Simulation summary

r2SCAN predicts that Sc3GeN (P4/mbm) has an average phonon frequency of the Sc atoms of 217 cm-1, an average phonon frequency of the Ge atoms of 140 cm-1 and an average phonon frequency of the N atoms of 456 cm-1.
r2SCAN predicts that orthorhombic YNiGa4 (Cmcm) has an average phonon frequency of the Y atoms of 136 cm-1, an average phonon frequency of the Ni atoms of 195 cm-1 and an average phonon frequency of the Ga atoms of 143 cm-1.
r2SCAN gives monoclinic LaIn3S6 (P21/m) an average phonon frequency of the La atoms of 113 cm-1, an average phonon frequency of the In atoms of 109 cm-1 and an average phonon frequency of the S atoms of 227 cm-1.
r2SCAN predicts that La3GaO6 (Cmc21) has an average phonon frequency of the La atoms of 139 cm-1, an average phonon frequency of the Ga atoms of 244 cm-1 and an average phonon frequency of the O atoms of 371 cm-1.
r2SCAN gives cubic Cr3Pt (Pm-3n) an average phonon frequency of the Cr atoms of 211 cm-1 and an average phonon frequency of the Pt atoms of 115 cm-1.
r2SCAN predicts that hexagonal Ba3InRuIrO9 (P63mc) has an average phonon frequency of the Ba atoms of 95 cm-1, an average phonon frequency of the In atoms of 187 cm-1, an average phonon frequency of the Ru atoms of 262 cm-1, an average phonon frequency of the Ir atoms of 189 cm-1 and an average phonon frequency of the O atoms of 373 cm-1.
r2SCAN+rVV10 gives Bi2Te2S (R3m) an average phonon frequency of the Bi atoms of 70 cm-1, an average phonon frequency of the Te atoms of 96 cm-1 and an average phonon frequency of the S atoms of 173 cm-1.
r2SCAN+rVV10 predicts that orthorhombic Cs2CuNbSe4 (Fddd) has an average phonon frequency of the Cs atoms of 56 cm-1, an average phonon frequency of the Cu atoms of 133 cm-1, an average phonon frequency of the Nb atoms of 227 cm-1 and an average phonon frequency of the Se atoms of 135 cm-1.
r2SCAN gives IrSe2F (C2/m) an average phonon frequency of the Ir atoms of 159 cm-1, an average phonon frequency of the Se atoms of 184 cm-1 and an average phonon frequency of the F atoms of 286 cm-1.
r2SCAN gives RhF3 (R-3c) an average phonon frequency of the Rh atoms of 257 cm-1 and an average phonon frequency of the F atoms of 362 cm-1.
r2SCAN predicts that Ti5Al2C3 (R-3m) has an average phonon frequency of the Ti atoms of 295 cm-1, an average phonon frequency of the Al atoms of 222 cm-1 and an average phonon frequency of the C atoms of 606 cm-1.
r2SCAN predicts that orthorhombic Y2Ni2Ga (Immm) has an average phonon frequency of the Y atoms of 126 cm-1, an average phonon frequency of the Ni atoms of 140 cm-1 and an average phonon frequency of the Ga atoms of 148 cm-1.
r2SCAN predicts that monoclinic PdAs2 (C2/c) has an average phonon frequency of the Pd atoms of 148 cm-1 and an average phonon frequency of the As atoms of 195 cm-1.
r2SCAN gives rhombohedral Nb2Ru3Sn2 (R3m) an average phonon frequency of the Nb atoms of 180 cm-1, an average phonon frequency of the Ru atoms of 185 cm-1 and an average phonon frequency of the Sn atoms of 159 cm-1.
r2SCAN gives orthorhombic LaScO3 (Pnma) an average phonon frequency of the La atoms of 128 cm-1, an average phonon frequency of the Sc atoms of 300 cm-1 and an average phonon frequency of the O atoms of 376 cm-1.
r2SCAN gives monoclinic Nd4N2Se3 (C2/c) an average phonon frequency of the Nd atoms of 122 cm-1, an average phonon frequency of the N atoms of 451 cm-1 and an average phonon frequency of the Se atoms of 126 cm-1.
r2SCAN gives pyrite-type CdS2 an average phonon frequency of the Cd atoms of 89 cm-1 and an average phonon frequency of the S atoms of 245 cm-1.
r2SCAN predicts that Y3(BO3)S3 (P-1) has an average phonon frequency of the Y atoms of 157 cm-1, an average phonon frequency of the B atoms of 897 cm-1, an average phonon frequency of the O atoms of 483 cm-1 and an average phonon frequency of the S atoms of 241 cm-1.
r2SCAN predicts that orthorhombic CaNiSi2 (Cmcm) has an average phonon frequency of the Ca atoms of 197 cm-1, an average phonon frequency of the Ni atoms of 193 cm-1 and an average phonon frequency of the Si atoms of 273 cm-1.
r2SCAN gives monoclinic SrTa2O6 (C2/m) an average phonon frequency of the Sr atoms of 133 cm-1, an average phonon frequency of the Ta atoms of 186 cm-1 and an average phonon frequency of the O atoms of 455 cm-1.
r2SCAN+rVV10 gives tetragonal Tl5Se2I (I4/mcm) an average phonon frequency of the Tl atoms of 46 cm-1, an average phonon frequency of the Se atoms of 91 cm-1 and an average phonon frequency of the I atoms of 63 cm-1.
r2SCAN gives SrAu2F8 (I-4) an average phonon frequency of the Sr atoms of 121 cm-1, an average phonon frequency of the Au atoms of 144 cm-1 and an average phonon frequency of the F atoms of 309 cm-1.
r2SCAN gives orthorhombic BiInO3 (Pnma) an average phonon frequency of the Bi atoms of 103 cm-1, an average phonon frequency of the In atoms of 171 cm-1 and an average phonon frequency of the O atoms of 360 cm-1.
r2SCAN predicts that BaZn(SO4)2 (P-3) has an average phonon frequency of the Ba atoms of 92 cm-1, an average phonon frequency of the Zn atoms of 166 cm-1, an average phonon frequency of the S atoms of 688 cm-1 and an average phonon frequency of the O atoms of 505 cm-1.
r2SCAN predicts that B8 BaO has an average phonon frequency of the Ba atoms of 103 cm-1 and an average phonon frequency of the O atoms of 248 cm-1.
r2SCAN+rVV10 gives tetragonal AgIn5Te8 (P-42m) an average phonon frequency of the Ag atoms of 78 cm-1, an average phonon frequency of the In atoms of 114 cm-1 and an average phonon frequency of the Te atoms of 101 cm-1.
r2SCAN+rVV10 gives orthorhombic LaScSe3 (Pnma) an average phonon frequency ⟨ω⟩ of 143 cm-1, a Debye temperature Θ_D based on the mean phonon frequency ⟨ω⟩ of 274 K, a widest gap in the phonon density of states of 12 cm-1, a zero-point vibrational energy of 26.6 meV/atom and a specific heat capacity at constant volume c_V (T = 298 K) of 0.283 J g⁻¹ K⁻¹.
r2SCAN predicts that rhombohedral ordered Ga0.5Al0.5F3 (R-3) has an average phonon frequency of the Ga atoms of 265 cm-1, an average phonon frequency of the Al atoms of 459 cm-1 and an average phonon frequency of the F atoms of 348 cm-1.
r2SCAN gives Al3BC3 (P63cm) an average phonon frequency of the Al atoms of 369 cm-1, an average phonon frequency of the B atoms of 703 cm-1 and an average phonon frequency of the C atoms of 671 cm-1.
r2SCAN predicts that monoclinic Ba4Ir3O10 (P21/c) has an average phonon frequency of the Ba atoms of 97 cm-1, an average phonon frequency of the Ir atoms of 180 cm-1 and an average phonon frequency of the O atoms of 393 cm-1.
r2SCAN+rVV10 gives LaAgTe2 (P21/c) an average phonon frequency of the Ag atoms of 84 cm-1, an average phonon frequency of the La atoms of 94 cm-1 and an average phonon frequency of the Te atoms of 102 cm-1.
r2SCAN gives CaMgIn2 (Fm-3m) an average phonon frequency ⟨ω⟩ of 121 cm-1, a Debye temperature Θ_D based on the mean phonon frequency ⟨ω⟩ of 232 K, a widest gap in the phonon density of states of 54 cm-1, a zero-point vibrational energy of 22.5 meV/atom and a specific heat capacity at constant volume c_V (T = 298 K) of 0.328 J g⁻¹ K⁻¹.